DFT results

When w-BN in P63mc is calculated with LDA (remark: doubtful: it includes the strain energy of another functional's geometry), the E − E(P63/mmc) is -45.52 meV/atom.

When tetragonal Cu in No. 139 is calculated with PBE+D3(BJ) (remark: doubtful: it includes the strain energy of another functional's geometry), the E − E(P63/mmc) is 36.78 meV/atom.